## reaction Ti(CH3CH(CH3)O)4* → Ti(CH3CH(CH3)O)3* + CH3CH(CH3)O* on Si-terminated C54-TiSi2(111) precovered with 17.6 Ti per nm², periodic surface cell of 1.82 square nanometres
rev-vdW-DF2 results
remark: this method missed its lab check on clean surfaces' barriers; an adsorbed state may be short-lived; only an estimate, as no saddle converged
activation barrier from the adsorbed reactant: 0.26 eV

## CHCHCHCHCHC(ads) → CHCHCCHCHC(ads) + H(ads) on the Co(0001) surface
rev-vdW-DF2 results
remark: this method missed its lab check
activation barrier from the adsorbed reactant: 0.72 eV

## CH₃C(O)₂CHC(CH₂)O(ads) → CH₃C(O)₂CC(CH₂)O(ads) + H(ads) on the Mo(111) surface
r2SCAN+rVV10//rev-vdW-DF2 results
remark: the same calculation in rev-vdW-DF2 missed its lab check
activation barrier from the adsorbed reactant: 0.92 eV

## CHCOH(ads) → CCOH(ads) + H(ads) on the Ru(0001) surface
RPBE//rev-vdW-DF2 results
activation barrier from the adsorbed reactant: 0.79 eV
energy of the transition state relative to the gas-phase reactant: -1.97 eV

## the reaction Ir(CH3C(O)CC(CH3)O)(acac)2* → Ir(acac)2* + CH3C(O)CC(CH3)O* on Ir(111), acac: acetylacetonate
r2SCAN+rVV10//rev-vdW-DF2 results
remark: the same calculation in rev-vdW-DF2 missed its lab check
activation barrier from the adsorbed reactant: 0.75 eV

## decomposition of adsorbed CH₃CH(CH)NC(CH₃)NCH(CH₃)CH₃ to adsorbed CH₃CH(CH₃)NC(CH₃)N and adsorbed CH₃CHCH on Al/Co-terminated CoAl(110)
RPBE//rev-vdW-DF2 results
remark: the program warned about an electronic state
activation barrier from the adsorbed reactant: 0.80 eV

## cyclo[C(CH₂CH₃)(SiI₃)CHCHCHCH](ad) → C2H5C5H4(ad) + SiI₃(ad) step on the Si termination of IrSi(011) (unit cell with b < a < c)
RPBE//rev-vdW-DF2 results
activation barrier from the adsorbed reactant: 1.22 eV
energy of the transition state relative to the gas-phase reactant: 1.16 eV

## reaction Co(Cp)* → Co* + (Cp)* on Si-terminated CoSi2(111)
r2SCAN+rVV10//rev-vdW-DF2 results
remark: the same calculation in rev-vdW-DF2 missed its lab check
activation barrier from the adsorbed reactant: 1.45 eV

## bond-breaking step that turns adsorbed CH₃C into adsorbed CH₂C plus hydrogen adatom on Si/Ti-terminated Ti₅Si₃(0001)
rev-vdW-DF2 results
remark: this method missed its lab check; the program warned about an electronic state; the barrier may be too low, as DFT didn't follow the whole path
activation barrier from the adsorbed reactant: 0.81 eV

## bond-breaking step that turns adsorbed CH₃NH₂ into adsorbed CH₃NH plus hydrogen adatom on Ni/Si-terminated NiSi(111)
rev-vdW-DF2 results
remark: this method missed its lab check
activation barrier from the adsorbed reactant: 0.79 eV
energy of the transition state relative to the gas-phase reactant: -0.68 eV

## CCN* → CN* + C* on Al-terminated γ-TiAl(110)
rev-vdW-DF2 results
remark: this method missed its lab check
activation barrier from the adsorbed reactant: 1.11 eV

## dissociation of adsorbed SiH₃N(CH₃)₂ into adsorbed SiH₂N(CH₃)₂ and an adsorbed H atom on Ni-terminated δ-Ni₂Si(100) (axes b < a < c)
r2SCAN+rVV10//rev-vdW-DF2 results
remark: the same calculation in rev-vdW-DF2 missed its lab check; it probably has a faster way to split
activation barrier from the adsorbed reactant: 0.13 eV
energy of the transition state relative to the gas-phase reactant: -2.43 eV

## CH₃CH₂OH(ads) → CH₃CHOH(ads) + H(ads) on the Cu(111) surface
optB88-vdW//rev-vdW-DF2 results
remark: the same calculation in rev-vdW-DF2 missed its lab check
activation barrier from the adsorbed reactant: 1.41 eV
energy of the transition state relative to the gas-phase reactant: 0.85 eV

## bond scission of adsorbed CCHCHCHCC that gives CHCHCHC* and C2* on the Al-terminated (100) surface of RuAl
r2SCAN+rVV10//rev-vdW-DF2 results
remark: the same calculation in rev-vdW-DF2 missed its lab check
activation barrier from the adsorbed reactant: 0.83 eV

## Ni(CH₂CHCH₂)₂(a) → Ni(CH₂CHCH₂)(a) + CH₂CHCH₂(a) on the nickel (111) surface
rev-vdW-DF2 results
remark: this method missed its lab check; close to its periodic image, so may depend on the cell's size; it probably has a faster way to split; DFT didn't follow the whole path
activation barrier from the adsorbed reactant: 0.36 eV
energy of the transition state relative to the gas-phase reactant: -1.72 eV

## Ta(HCl)(NH)Cl₄* dissociation into Ta(NH)Cl₄* + HCl* on the nitrogen-terminated (101̄1) surface of ε-TaN
r2SCAN+rVV10//rev-vdW-DF2 results
remark: the same calculation in rev-vdW-DF2 missed its lab check; a lower path, on which other bonds change too, may exist; a reactant or product has no intact minimum; further bonds break past the saddle
activation barrier from the adsorbed reactant: 0.62 eV